Calculated properties

Rb9In4As7 in P-1, no. 2
functional: HSE
computed smallest direct gap: 1.07 eV

CuAlSi2P4 in I-4, no. 82
functional: HSE
computed smallest direct gap: 1.66 eV
theoretical density: 3.04 g/cm³
energy relative to competing phases: -11 meV atom⁻¹

CsInTe2 in C2/c
functional: HSE
computed smallest direct gap: 2.31 eV

Ga3AsSe3 in R3m, no. 160
functional: r2SCAN+rVV10
computed smallest direct gap: 1.29 eV
measured: Ga2.25As0.75Se2.25 (alloy, sphalerite, F-43m): band gap 1.7 eV (conductivity and Hall vs temperature)

Be2GeSiN4 in Pc
functional: HSE
computed smallest direct gap: 6.17 eV
computed band gap with SOC: 6.10 eV
theoretical density: 4.17 g/cm³
energy relative to competing phases: 3 meV atom⁻¹

Sr4PtBi2 in I-42d, no. 122
functional: HSE
computed smallest direct gap: 1.00 eV

K5Ni2O4F in P4/ncc
functional: r2SCAN+U
computed smallest direct gap: 2.80 eV

Cu2ZnSiSeS3 in Cm, no. 8
functional: HSE
computed smallest direct gap: 2.26 eV
computed band gap with SOC: 2.25 eV
theoretical density: 4.32 g/cm³
energy relative to competing phases: 12 meV atom⁻¹

ZnSn2O5 in Pmn2_1, no. 31
functional: HSE
computed smallest direct gap: 3.00 eV
theoretical density: 6.66 g/cm³
energy relative to competing phases: 18 meV atom⁻¹

Y9CdTaMo5O32 in P2, no. 3
functional: GGA-PBEsol
computed smallest direct gap: 1.63 eV

Bi13O20 in P23, no. 195
functional: HSE
computed smallest direct gap: 1.68 eV

chalcopyrite CdSiSb2
functional: HSE
computed smallest direct gap: 0.85 eV
computed band gap with SOC: 0.69 eV

B2OS2 in R3m
functional: HSE
computed smallest direct gap: 5.30 eV

zinc-blende CdSe
functional: HSE
computed smallest direct gap: 1.48 eV
measured: band gap 1.67 eV (zincblende)

HfW2O8 in C2/c
functional: HSE
computed smallest direct gap: 4.49 eV
theoretical density: 6.15 g/cm³
energy relative to competing phases: 35 meV atom⁻¹

Cs2InSb2 in Pnma, no. 62
functional: HSE
computed smallest direct gap: 1.26 eV